Simulation summary

Within DFT-r2SCAN, Al5AsSb4 in I-4 (at 0.5 GPa) is found to have a relative volume variation of -0.825 %.
Within DFT-r2SCAN, rhombohedral Li2YO6I in R-3, rhombohedral (4 GPa) is found to have a relative volume variation of -3.190 %.
rhombohedral Sc2In2AlN5 in R-3m, rhombohedral (1.5 GPa) was studied in DFT-r2SCAN, where its relative volume variation equals -0.694 %.
Within DFT-r2SCAN, tetragonal ordered Sc0.75Ga0.25N in I4/mmm, tetragonal (7.5 GPa) is found to have a relative volume variation of -3.266 %.